Calculated properties

hydroxylated α-cristobalite SiO2(101) (4.9 OH/nm², single silanols), etch step (*O)3SiH + HF(g) → (*O)3SiF + H2(g) (HF replacing H), 1.63 nm² supercell
functional: r²SCAN+rVV10
remark: not checked against measurements
adsorption energy E_ads before reaction (negative = exothermic): -0.69 eV
energy of the separated products relative to the separated reactants: -1.46 eV
reaction energy from separated reactants to adsorbed products: -1.53 eV
desorption energy of the gas-phase product: 0.07 eV

H/Si(111) at a coverage of one H on every top-layer Si atom, etch step (*Si)SiH(OH)2 + HCl(g) → *SiH + SiHCl(OH)2(g) (HCl breaking the last Si-Si back bond), 1.15 nm² supercell
functional: r²SCAN+rVV10
remark: not checked against measurements
adsorption energy E_ads before reaction (negative = exothermic): -0.30 eV
energy of the separated products relative to the separated reactants: -0.87 eV
reaction energy from separated reactants to adsorbed products: -1.11 eV
desorption energy of the gas-phase product: 0.24 eV